Compound & Symmetry & System & Functional & Hole eff. mass (directional harmonic avg.) [m_0] \\
\hline
GaIn₂Sc₂N₅ & #160 & +3% [0001] uniaxial strain & r2SCAN & 0.475 \\